Ru(0001) (clean surface), F atom (bonded to C; F-C 1.34 Å; one of 3 alike) of intact adsorbed hexafluoroacetylacetone (enol), coverage = 0.99/nm2 by r2SCAN+rVV10 => z − z(top heavy atom of the adsorbate-free surface) 2.8 Å
bare RuAl(110), C atom (bonded to H and 2 C, and to 2 Ru and Al of the surface; one of 3 alike) of intact adsorbed NiCp2, coverage 1.00 per nm² by r2SCAN+rVV10 (remark: partly dissociated, with a bond stretched by over 18%) => z − z(top heavy atom of the adsorbate-free surface) 1.8 Å